compound  symmetry  system  method  remark  result
monoclinic niobium diarsenide  No. 12  zinc-for-arsenic substitution (8-fold site), substituted fraction x = 1/24  r2SCAN+rVV10  -  substitution energy 2.27 eV
tetragonal Al6AuBa  No. 123  neutral aluminum self-interstitial, 32-atom supercell  r²SCAN  -  DOS within ~0.4 eV of EF 0.257 states/eV per atom
orthorhombic ordered ZnS0.25Te0.75  No. 38  selenium-for-tellurium substitution (site 1 of 2), substituted fraction x = 1/12  r²SCAN  -  theoretical maximum bandgap in the neighbourhood of the Fermi energy 0.982 eV; theoretical E_LUMO − E_HOMO 0.982 eV
tetragonal FNdS (100) surface  No. 129  slab thickness = 3.9 Å  HSE  -  ionization potential 7.11 eV
tetragonal AgAuZr2 (100) surface  No. 139  slab thickness = 10.6 Å  r²SCAN  -  ⟨dNN⟩ 2.927 Å; slab thickness between the outermost nuclei 8.524 Å; minimum interatomic distance 2.879 Å
Y2TaNbSe8  C2  -  r2SCAN-L  doubtful: it includes the strain energy of another functional's geometry  formation enthalpy -1.24 eV per atom
Bi3InSe6  P21/m  -  GGA-PBEsol  -  minimum interatomic distance 2.527 Å
rhombohedral lithium niobate  No. 161  bromine-for-oxygen substitution, substituted fraction x = 1/24  r²SCAN  -  substitution energy 5.03 eV
rhombohedral Pd4SnY2 (10-11) surface  No. 166  slab thickness = 3.9 Å  GGA-PBEsol  -  workfunction 4.07 eV
trigonal CuSbSn  No. 156  -  optB88-vdW  -  DOS within ~0.4 eV of EF 0.446 states/eV per atom
orthorhombic FeMn5Pt4  No. 38  -  PBEsol+DMFT  -  theoretical electronic band gap 0.00 eV
monoclinic CsPdRbSe2  No. 12  -  BEEF-vdW  -  mean atomic volume 33.1 Å³ per atom